Within r²SCAN, Sr2NiH6 (Cmce) is found to have a calculated band gap of 1.00 eV.

Within r2SCANh, MoTiIn2O8 (P2, monoclinic) is found to have a calculated band gap of 3.40 eV.

Within HSE, ordered Sn0.5Ge0.5Se0.125S0.875 (P21, monoclinic) is found to have a calculated band gap of 1.24 eV.

Within HSE, WSnCaO6 (P312, trigonal) is found to have a calculated band gap of 4.08 eV.

WMgN2 (P63/mmc, hexagonal) was studied in HSE, where its calculated band gap equals 1.59 eV.

Within r2SCAN+rVV10, KIn3Se3 (Pnnm) is found to have a calculated band gap of 1.12 eV.

Within GW (G0W0 from r2SCAN), zinc-blende BP (F-43m) (start: r²SCAN) is found to have a calculated band gap of 2.14 eV. In the lab, it shows a band gap of 2.0 eV (298 K).

SnKCs3O4 (P-1, triclinic) was studied in r²SCAN, where its calculated band gap equals 2.84 eV.

ZnBe4(CN2)5 (P42/mmc) was studied in r2SCANh, where its calculated band gap equals 3.70 eV.

Cu2B2Se3S (C2) was studied in r²SCAN, where its calculated band gap equals 1.66 eV.

ordered Cs2ZnSn0.5Ge0.5Te4 (F222, orthorhombic) was studied in r2SCAN+rVV10, where its calculated band gap equals 1.23 eV.

Within G0W0 with spin-orbit coupling, GaP (gallium phosphide) is found to have a calculated band gap of 2.39 eV. As measured, it has a band gap of 2.26 eV (approximate).

ordered SrLaCd0.5Zn0.5Tl (P-4m2, tetragonal) was studied in r²SCAN, where its calculated band gap equals 0.00 eV.

HfThO4 (P21/c, monoclinic) was studied in HSE, where its calculated band gap equals 6.19 eV.

ordered Hg0.25Zn0.75SiAs2 (P-4, tetragonal) was studied in r2SCANh, where its calculated band gap equals 1.81 eV.

Sn2InCl5 (I4/mcm, tetragonal) was studied in HSE, where its calculated band gap equals 3.49 eV.